Q: What does DFT (PBEsol) give for Ni$_5$Co$_3$B$_4$ (Amm2) (-2% isotropic strain within the (001) plane)?
A: The net spin moment is 0.1 μB/atom.

Task: estimate the DFT (PBEsol) result for SnCdCu$_2$O$_4$ (P$\bar{3}$m1).
Answer: net spin moment 0.1 μB/atom

Q: What does DFT (PBE) give for VTi$_2$S$_2$Se$_4$ (P3m1)?
A: The net spin moment is 0.1 μB/atom.

Task: estimate the r2SCAN meta-GGA result for Co4TlGaO7 (P63/mmc).
Answer: net spin moment 0.0 μB/atom